Within PBEsol on rescaled r²SCAN geometries, a freestanding 0.45 nm (100) film of rhodium aluminide (RhAl) [Pm3̄m, no. 221] (atomic layers: 3, termination: Al on both faces) (remark: this method missed its lab check on elements' work functions; the relaxation wasn't fully converged) is found to have a work function of 4.27 eV.
Within r²SCAN+rVV10, a shorted capacitor of wurtzite Al0.67Sc0.33N (0001) between Ta-ended TaC(111) electrodes (8 cation planes thick, ordered alloy with zigzag chains of the rarer cation, rock-salt TaC strained to fit the film, abrupt single-domain model) (remark: the same calculation in HSE06 missed its lab check; carriers spilled into the film in r2SCAN+rVV10, so barriers and fields reflect a pinned band edge, not the interface) is found to have an electron SBH at the interface on the tail side of the polarization vector of 0.88 eV, an electron injection barrier at the electrode to which the polarization points of -0.35 eV, a hole Schottky barrier height with polarization pointing away from the interface of 2.04 eV and a p-type Schottky barrier with polarisation pointing towards the interface of 3.27 eV.
The reaction [C4H11O3P]* + Ru(tmm)(CO)3 → [C4H11O3P]Ru(tmm)(CO)2* + CO (Ru(tmm)(CO)3 = tricarbonyl(trimethylenemethane)ruthenium) at a full inhibitor layer of butylphosphonic acid (bound by BuPO3H2 → PC4H10O3* + ½ H2; 5.4 per nm²), less one molecule per cell, on bare W(110) (1.48 nm² cell, gas at 10 Pa) was studied in transition-state theory on rev-vdW-DF2//r²SCAN+rVV10 (remark: not checked against measurements; a structure isn't fully relaxed; from a constrained structure, not a true saddle; the final products' energy is unknown; the reference layer relaxed to a lower form; with estimated vibrations), where its log10(r_net / s⁻¹) per site at 150 °C, competing reactions neglected equals -46.9, its log10(r_net / s⁻¹) per site at 250 °C, competing reactions neglected equals -38.6 and its log10(r_net / s⁻¹) per site at 350 °C, competing reactions neglected equals -32.9.
a 3-atom W cluster on monolayer 1T-PtSe2 (lowest form found, unreacted with the surface) was studied in rev-vdW-DF2 (remark: the same calculation in r2SCAN+rVV10 missed its lab check; rests on an intact structure that is metastable against reacting with the surface; the flat form isn't level), where its energy per atom relative to the bulk metal equals 3.74 eV and its average energy per atom needed to remove all atoms of the cluster from the surface to vacuum as free atoms equals 4.99 eV.
Within scalar-relativistic LDA, a two-atom system of uncharged Ge and Zr in free space (energies in the center-of-mass system, collision at zero impact parameter, lowest state found) (remark: not checked against measurements) is found to have a r_min at 1 eV of 1.789 Å, a r_min at 3 eV of 1.720 Å, a r_min at 10 eV of 1.569 Å, a r_min at 30 eV of 1.356 Å, a r_min at 100 eV of 1.087 Å and a r_min at 300 eV of 0.839 Å.
self-trapped holes (a peroxide at charge +2) in amorphous In-Zn oxide (In:Zn = 5:1) (on atoms within a few Å of an O site at the top of the valence band, originally bonded to Zn at 1.97 Å, Zn at 1.99 Å, In at 2.11 Å, In at 2.28 Å) was studied in r2SCAN (remark: a learned potential made the glass; not checked against measurements, and a related check on crystals missed; a single hole may be bound too weakly; one site in one model; the holes would rather be in the valence band), where its effective two-electron correlation energy (U_eff) equals 0.23 eV.
a two-atom system of uncharged Sn and Bi in free space (energies in the center-of-mass system, collision at zero impact parameter, lowest state found) was studied in scalar-relativistic LDA (remark: not checked against measurements), where its r_min at 300 eV equals 1.040 Å, its r_min at 1000 eV equals 0.780 Å and its r_min at 3000 eV equals 0.573 Å.
the elementary step SiH₃Cl* → SiH₂Cl* + H* on the Si termination of tetragonal MoSi₂(112) at 14.5 nm⁻² F precoverage (surface cell area 1.24 nm²) was studied in RPBE//rev-vdW-DF2 (remark: not checked against measurements; the surface itself rearranges; the layer rearranges into a higher form than its reference, and a lower one may exist; the layer has a lower arrangement that the search missed; may include a further rebuilding of the surface), where its ΔE_rxn (species adsorbed separately) equals 0.54 eV.